Computed values

BaAgAs (space group P6_3/mmc), uniaxial strain ε = +1.5% along [0001] by hybrid DFT (HSE06) => theoretical energy band gap 0.5 eV